First-principles data

HSE06 predicts that MgCdTe2 (Pmn21) has a calculated band-gap energy of 2.29 eV.
r2SCAN+D3(BJ)-ATM predicts that a neutral missing O atom (next to 5 Cd and 1 Zn) in ordered Cd0.75Zn0.25O (Cmmm) (32-atom cell, from the pure elements) (remark: doubtful: it includes the strain energy of another functional's geometry) has a formation energy of 3.45 eV.